Simulation summary

Calculations on H6 Na2 Si1 (space group P42/mnm) with HSE06 hybrid DFT yield a computed Eg^dir of 2.92 eV. With r2SCAN meta-GGA, we obtain for MAB phase Mn2AlB2 (space group Cmmm) a net magnetization of 0.00 μ_B/atom. With HSE06 hybrid DFT, we obtain for O3 Pb2 Ra3 (space group P4/nmm) a computed Eg of 0.00 eV. Calculations on B3 Hf1 O16 Si1 Ta3 (space group P-4m2) with r2SCAN meta-GGA yield an enthalpy of formation of -2.99 eV per atom.